Computed values

Q: What does ωB97X-D3(BJ) give for the reactant complex of the gas-phase oxygen transfer Rh(EtCp) + N2O → RhO(EtCp) + N2 (in the S = 1 spin state)?
A: The entropy at 298 K and 1 bar relative to the separated reactants is -140.4 J/(mol K), the Rh-N distance (additional bond between the two reactants) is 2.05 Å, the Rh-N Mayer bond order (additional bond between the two reactants) is 0.26, the total Hirshfeld charge on the first reactant's atoms is -0.02 e and the net spin population on the first reactant's atoms is 1.88.

Q: What does PBE0-D3(BJ) on r²SCAN+rVV10 geometries give for the reaction Sr-O + H2 → Sr-H + H-O of one molecule with one Sr-O bond in glassy SrTiO3 (one site picked for a low TS, d(Sr–O) = 2.54 Å, CN(attacked Sr) = 7 O, CN(leaving O) = 1 Ti + 3 Sr, angles to the bond at O = 100°, 104°, 146°) (remark: a learned potential made the glass; reducing the cations instead may be far more favourable; the attacked bond doesn't fully break)?
A: The calculated gap of the cell at Γ (at the transition state) is 5.63 eV and the calculated gap of the cell at Γ (in the product) is 5.32 eV.